First-principles data

Crystal, Symmetry, System, Method, Remark, Result
Ir3Cu, "P4/mmm, #123", "neutral Ir-on-Cu antisite, 32 atoms/cell", r2SCAN+SOC, -, "near-Fermi-level density of states (DOS, window half-width ≈ 0.4 eV) 0.838 states/eV per atom"
Sr2SiGeS6, "Fm-3m, #225", -, DFT-r2SCAN, -, "near-Fermi-level density of states (DOS, window half-width ≈ 0.4 eV) 0.456 states/eV per atom; Hill shear modulus 37.73 GPa; VRH Young's modulus 95.90 GPa; Poisson's ratio νH in the Hill approximation 0.271; longitudinal sound velocity vl (polycrystalline) 5.712 km s⁻¹; polycrystalline transverse sound velocity 3.201 km s⁻¹"
YRh2Zn2, "P4/mbm, #127", -, DFT (LDA), -, calculated electronic band gap 0.0 eV
La2Co4SiGeN2, Amm2, -, MACE-MPA-0 (machine-learned potential), -, bulk modulus 125 GPa
Nb7Pt, R-3m, "Au substituting for Pt, 1 in 4", DFT-PBEsol, -, "near-Fermi-level density of states (DOS, window half-width ≈ 0.4 eV) 0.829 states/eV per atom"
Au4In3Sb3, "P3m1, #156", -, DFT-PBEsol, -, formation enthalpy -0.1 eV per atom
TaNb6, "I4/mmm, #139", "(100) surface plane, thickness t = 6.5 Å", SevenNet-0 (machine-learned potential), "doubtful: the cells may differ in a second way, such as a distortion that only some of them made, so their differences needn't come from the stated change", surface energy γ 2.6 J/m²
V8GaC4, "P-1, #2", "neutral C vacancy (site 2 of 2), 26-atom supercell, elemental reference states", DFT-PBEsol, -, energy of formation 2.5 eV
InAlS3, -, "S-site Cl (site 1 of 3) in a sheet, 1 of 24 replaced", GAM, doubtful, E_vac − EF 4.3 eV
theta-Al2Cu, I4/mcm, "Sb substituting for Al, 6.25% Sb", DFT-r2SCAN, -, "near-Fermi-level density of states (DOS, window half-width ≈ 0.4 eV) 0.286 states/eV per atom"
ZrS3, "P21/m, #11", "Zr-site Ag, Ag doping level: 25%", DFT-r2SCAN, "doubtful: the moment doesn't fit the electron count, so bands are partly filled on this k-mesh", total spin magnetic moment of the cell 0.567 Bohr magnetons; maximum spin magnetic moment on a single atom 0.109 Bohr magnetons
LaY5Ni4Au4, "P1, #1", -, DFT-r2SCAN, -, volume 21 Å^3/atom
Ba2OHI, C2/m, "(100) surface, 12.2 Å film", DFT-PBEsol, -, calculated minimum direct energy gap 3.318 eV
Y3GeC, Cmcm, "neutral Ge-on-C antisite, 30-atom cell", DFT-PBEsol, -, "near-Fermi-level density of states (DOS, window half-width ≈ 0.4 eV) 0.741 states/eV per atom"
ordered AlP0.5As0.5, "P-6m2, #187", -, DFT-PBEsol, without LO-TO splitting, highest optical phonon frequency at Γ 386 cm⁻¹
Ge3AsO4F3, "R3, #146", -, rev-vdW-DF2, -, median optical transition energy E_med 6.926 eV